DFT results

## V2Ti2AlN3 (No. 194), wavelength: 633, thickness: 10
PBEsol results
yellowness b*: 2
chroma C*: 6
share of sunlight that a flat surface absorbs: 41 %
transmittance of daylight through a film 10 nm thick: 13 %
width of the hyperbolic range of photon energy: 0.00 eV
contrast of the reflectance between polarisations at 633 nm: 8 points

## Co3MnGe2 (No. 164)
r2SCAN results
volume: 11.7 Å³/atom

## Y4C2F (001) (No. 74)
r2SCAN results
surface energy: 1.02 J/m2

## SnOsSc2 (No. 123)
r2SCAN results
formation energy: -0.59 eV/atom

## LuCuAsO (P4/nmm)
r²SCAN+rVV10 results
volume: 15.5 Å³/atom

## Al4InTi5 (111) (No. 123)
r2SCAN results
surface energy: 1.75 J/m2

## weberite calcium pyroantimonate
HSE06 results
lattice thermal conductivity along a at 300 K by the Boltzmann equation in HSE06: 2.75 W/(m K)
lattice thermal conductivity along b at 300 K by the Boltzmann equation in HSE06: 3.28 W/(m K)
lattice thermal conductivity along c at 300 K by the Boltzmann equation in HSE06: 2.41 W/(m K)
free path beyond which half of the heat is carried at 300 K by the Boltzmann equation in HSE06: 12.7 nm
mean lattice thermal conductivity with one isotope of each element at 300 K by the Boltzmann equation in HSE06: 2.82 W/(m K)
share of the heat-carrying phonons' scattering that is by four-phonon collisions at 300 K by the Boltzmann equation in HSE06: 24.2 %

## Ta3Ca2Na2O10 (No. 139)
r2SCAN results
magnetic moment: 0.00 μB/atom

## aluminium nitride (AlN)
HISS results
computed band gap by HISS: 6.61 eV
computed excess of the least direct gap over the band gap by HISS: 0.00 eV
experiment: band gap = 6.2 eV (2H, direct)

## La3NTe3 (No. 62)
HSE06 results
formation energy: -1.81 eV/atom

## lead metagermanate (PbGeO3) (No. 148), temperature: 900, bands: hse06, doping: 21
Boltzmann transport at a constant relaxation time (r²SCAN's bands fitted to HSE06's, with spin-orbit coupling) results
Seebeck coefficient with 10²¹ electrons per cm³ at 900 K from the bands alone: -145 μV/K
conductivity mass with 10²¹ electrons per cm³ at 900 K: 1.16 mₑ
complexity factor with 10²¹ electrons per cm³ at 900 K: 2.2
peak power factor with electrons at 900 K for 10 fs: 53.2 μW/(cm K²)
peak power factor with electrons at 900 K for 10 fs along the best axis: 68.0 μW/(cm K²)
ratio of the best axis's peak power factor with electrons at 900 K to the worst axis's at that doping: 2.9

## Ba2O5Se (No. 12), gap: HSE06, wavelength: 589, thickness: 500
r²SCAN with independent particles and HSE06's gap, at 589 nm results
refractive index at 589 nm, if that lies below the direct gap: 1.771
birefringence at 589 nm, if that lies below the direct gap: 0.039